Calculated properties

Within r2SCAN+SOC, the Cu2GaGeLa (100) surface (P4/nmm, tetragonal) (8.4 Å slab) is found to have a work function of 4.0 eV. the AgPdZn2 (110) surface (Fm-3m, cubic) (8.7 Å slab) was studied in r2SCAN, where its work function equals 4.7 eV. Within r2SCAN+D3(BJ)-ATM, the Ca3In3Mg2 (010) surface (Immm, orthorhombic) (12.3 Å slab) is found to have a work function of 3.3 eV. the B2Mn2Zr (100) surface (I4/mmm, tetragonal) (8.4 Å slab) was studied in HISS (remark: doubtful), where its work function equals 4.2 eV. Within HLE17, the Hf2Sb (001) surface (I4/mmm, tetragonal) (4.7 Å slab) is found to have a work function of 3.8 eV. Within r2SCAN+SOC, the Ir4Sc3Ti (110) surface (P4/mmm, tetragonal) (8.7 Å slab) is found to have a work function of 4.3 eV. the Al12Ru (001) surface (Im-3, cubic) (11.2 Å slab) was studied in PBEsol, where its work function equals 4.1 eV. The (100) surface of SrZn3 (C2/m) (6.1 Å film) was studied in HSE06, where its work function equals 2.6 eV. Within SG4, the ScW (101) surface (P4/nmm, tetragonal) (11.8 Å slab) is found to have a work function of 3.9 eV. Within EV93, the La6S2SeTe3 (010) surface (C2/m, monoclinic) (6.4 Å slab) is found to have a work function of 2.2 eV. Within HSE12s, a (001) film of InZn3 (approximately 8 Å thick, with Pb on the outermost In sites) is found to have a work function of 4.2 eV. the AlCu5Ni6 (001) surface (Immm, orthorhombic) (16.0 Å slab) was studied in HSE06, where its work function equals 4.7 eV. A (110) film of barium vanadium sulfide (approximately 11 Å thick, with Te on the outermost S sites) was studied in PBEsol, where its work function equals 3.9 eV. The (10-10) surface of RhCo (P-3m1) (11.3 Å film) was studied in r2SCAN, where its work function equals 4.6 eV. the PtSe4Y5 (100) surface (I4/mmm, tetragonal) (6.0 Å slab) was studied in r2SCAN+D3(BJ), where its work function equals 3.0 eV. the AgAlAu4Mg2 (11-20) surface (R-3m, rhombohedral) (6.8 Å slab) was studied in PBEsol (remark: doubtful), where its work function equals 4.4 eV.